With RPBE//rev-vdW-DF2, we obtain for the reaction Al(C2H5)3Cl* → Al(C2H5)2Cl* + C2H5* on Al-terminated θ-CuAl2(001) (remark: this method puts whole depositions too far uphill) a reaction energy with each species adsorbed separately of -0.50 eV.
With HSE06-D3(BJ)//r2SCAN+rVV10, we obtain for the reaction O-H* + SiMe2(nBu)(NMe2) → O-SiMe2(nBu)* + HNMe2 (SiMe2(nBu)(NMe2) = butyl(dimethylamino)dimethylsilane) on a-SiO₂ (4.1 OH/nm²) (1.45 nm² cell) (remark: not checked against measurements; one patch of a glass that a learned potential made; the gaseous product is hardly bound there; the slab has a lower form) a ΔE_rxn (separated reactants → adsorbed products) of -1.39 eV.
With RPBE//r2SCAN+rVV10, we obtain for the reaction Hf(OiPr)4 → C12H27HfO4* + H* (by C-H scission, on the surface's metal atoms; Hf(OiPr)4 = tetraisopropoxohafnium) on clean (100) surface of TiN (1.78 nm² cell) (remark: not checked against measurements) a ΔE_rxn (separated reactants → adsorbed products) of 1.43 eV.
Calculations on the reaction SiFI2* → SiFI* + I* on Si-terminated Mo3Si(110) with rev-vdW-DF2 (remark: not checked against measurements) yield a reaction energy with each species adsorbed separately of 0.14 eV.
Calculations on the reaction [C2H3O2]* + AlMe2(OiPr) → Me* + [C2H3O2]AlMe(OiPr)* (AlMe2(OiPr) = isopropoxodimethylaluminium) at a full inhibitor layer of acetic acid (bound by AcOH → C2H3O2* + ½ H2; 6.7 per nm²) on clean Cu(111) surface (1.48 nm² cell) with rev-vdW-DF2//r2SCAN+rVV10 (remark: not checked against measurements; a chelated product may be lower) yield a ΔE_rxn (separated reactants → adsorbed products) of -1.79 eV.
With rev-vdW-DF2, we obtain for the reaction CH₃CH(a) → CH₂CH(a) + H(a) on δ-Ni₂Si(100), Ni termination, b < a < c axis convention (remark: not checked against measurements) a reaction energy with each species adsorbed separately of -0.03 eV.
With r2SCAN+rVV10//rev-vdW-DF2, we obtain for the reaction AlH(N(CH3)2)2* → Al(N(CH3)2)2* + H* on Al-terminated Al3Ta(110) (remark: this method puts whole depositions too far uphill) a reaction energy with each species adsorbed separately of 0.86 eV.
With optB88-vdW//rev-vdW-DF2, we obtain for the reaction CHCHCHC* + O* → CCHCHC* + OH* on the Mo(110) surface (remark: not checked against measurements) a reaction energy with each species adsorbed separately of 0.82 eV.
Calculations on the formation of CHCC* and H* from adsorbed CH₂CC on (010)-oriented ScSi with Sc/Si surface termination (Miller indices for c < a < b) with RPBE//rev-vdW-DF2 (remark: not checked against measurements; the program warned about an electronic state) yield a reaction energy with each species adsorbed separately of 0.29 eV.
With optB88-vdW//rev-vdW-DF2, we obtain for the decomposition of surface-bound CH₃CH to surface-bound CH₃C and hydrogen adatom on Ru(101̄5) (remark: not checked against measurements) a reaction energy with each species adsorbed separately of -0.45 eV.
With r2SCAN+rVV10//rev-vdW-DF2, we obtain for the decomposition of surface-bound CH₃COH to surface-bound CH₃CO and hydrogen adatom on Rh(111) (remark: not checked against measurements; the slab's lower magnetic state isn't used) a reaction energy with each species adsorbed separately of -0.71 eV.
With r2SCAN+rVV10//rev-vdW-DF2, we obtain for *SiH₃CH₂CHCH₂ → *SiH₂CH₂CHCH₂ + *H on CoSi₂(111) (Si-terminated) (remark: not checked against measurements) a reaction energy with each species adsorbed separately of -1.31 eV.